First-principles data

Cs2Ni3S4 (Fmmm), (110) slab, film 7.6 angstroms in thickness
functional: HISS
calculated band gap Eg: 0.72 eV

cubic titanium trifluoride, point defect Ru_Ti, site fraction 1/8
functional: DFT (PBEsol)
ΔE_sub: 6.87 eV

Ti2Pd2InSb (Fdd2), neutral point defect Pd_i, 24-atom cell, chemical potentials of the pure elements
functional: optB86b-vdW
remark: doubtful: it includes the strain energy of another functional's geometry
ΔEf: -0.14 eV

TaCoSi (F-43m), point defect Hf_Ta, site fraction 1/8
functional: r2SCAN+SOC
ΔE_sub: 0.36 eV

CaZnAl (C2/m), neutral point defect Zn_Al, 36-atom cell, chemical potentials of the pure elements
functional: r2SCAN meta-GGA
ΔEf: 0.10 eV

Cu2Al3 (P-3m1), point defect Sc_Cu, site fraction 1/18
functional: SevenNet-0 (machine-learned potential)
ΔE_sub: 0.61 eV

In3Ga2AsSb4 (C2), point defect Cd_Ga (site 2 of 2), site fraction 1/6
functional: HSE06 hybrid DFT
ΔE_sub: 0.78 eV

FeRhS4 (P2_1/c), neutral point defect S_Rh, periodic cell with 24 atoms
functional: r2SCAN+SOC
D(E) averaged from about 0.4 eV below to about 0.4 eV above EF: 0.617 states/eV per atom

La8Co3Pd (R-3m)
functional: WC
remark: doubtful: it includes the strain energy of another functional's geometry
excess enthalpy over a mechanical mixture of R-3m La2Pd and R-3m La2Co: -8.337 meV atom⁻¹

Mg3Y3PtGa2 (P31m), neutral point defect v_Y, periodic cell with 27 atoms
functional: r2SCAN meta-GGA
average nearest-neighbor outward relaxation at the defect site: -0.024 Å
largest displacement of a host atom: 0.276 Å

Ca2AuAg (Fm-3m), neutral point defect v_Au, periodic cell with 32 atoms
functional: r2SCAN meta-GGA
average nearest-neighbor outward relaxation at the defect site: 0.039 Å
largest displacement of a host atom: 0.039 Å

Th2S2SeH2, Ce substituting for Th in a sheet, 25% Ce
functional: DFT (PBEsol)
remark: doubtful
IP: 7.15 eV